Computed values

[r2SCAN+rVV10] glassy HfOF₂, reaction Hf* + 4 F* + 2 CO(g) → Hf vacancy + HfF4(CO)2(g) at a top Hf atom (originally bonded to 6 F), surface area of 1.39 nm² per cell (remark: not checked against measurements; one site of one small amorphous model): energy change of the overall reaction per etched atom = 2.29 eV
[r2SCAN+rVV10] 6-fold site of α-AlF₃(011̄2), reaction Al* + 3 F* + CH3COOH(g) → Al vacancy + AlF2(CH3COO)(g) + HF(g) at a top Al atom (originally bonded to 6 F), surface area of 1.92 nm² per cell (remark: this method missed its lab check on which materials etch): energy change of the overall reaction per etched atom = 5.26 eV
[rev-vdW-DF2//r2SCAN+rVV10] (011̄2) surface of GaF₃ with one extra GaF₃ unit, reaction Ga* + 3 F* + 3 Zn(C2H5)2(g) → Ga(C2H5)3(g) + 3 ZnF(C2H5)(g) at the added Ga atom (originally bonded to 6 F), surface area of 2.01 nm² per cell (remark: r2SCAN+rVV10 missed its lab check on which materials etch): energy change of the overall reaction per etched atom = 1.34 eV
[RPBE//r2SCAN+rVV10] fluorinated monoclinic ZrO₂(1̄11) surface at a F coverage of 18.0 nm⁻², reaction Zr* + 4 F* + 2 pyridine(g) → Zr vacancy + ZrF4(py)2(g) (py = pyridine) at a top Zr atom (originally bonded to 6 F; already out on the surface, 6.4 Å from its lattice site), after surface restructuring, in a cell of 1.33 nm² (remark: not checked against measurements; the surface has many rebuilt forms, and lower ones may exist; the surface is metastable, as it has a lower form): energy change of the overall reaction per etched atom = -0.18 eV
[HSE06-D3(BJ)//r2SCAN+rVV10] bulk LaCl3 (space group P63/m), etch reaction LaCl3(s) + 3 CH3COOH(g) → La(CH3COO)3(g) + 3 HCl(g) (remark: only r2SCAN+rVV10 has a lab check's verdict): energy change of the overall reaction per etched atom = 3.34 eV
[r2SCAN+rVV10] (110) facet of MgF₂, reaction Mg* + 2 F* + CH3SH(g) → Mg vacancy + MgF(SCH3)(g) + HF(g) at a top Mg atom (originally bonded to 5 F), surface area of 1.58 nm² per cell (remark: this method missed its lab check on which materials etch): energy change of the overall reaction per etched atom = 6.91 eV
[ωB97M-V//r2SCAN+rVV10] (001) facet of SnF₄, reaction Sn* + 4 F* + 3 H2(g) → Sn vacancy + SnH3F(g) + 3 HF(g) at a top Sn atom (originally bonded to 6 F), surface area of 1.65 nm² per cell (remark: r2SCAN+rVV10 missed its lab check on which materials etch): energy change of the overall reaction per etched atom = 5.02 eV
[RPBE//r2SCAN+rVV10] CrF₃ in its bulk form (space group R-3c), etch reaction CrF3(s) + 3 Hhfac(g) → Cr(hfac)3(g) + 3 HF(g) (remark: only r2SCAN+rVV10 has a lab check's verdict): energy change of the overall reaction per etched atom = 0.22 eV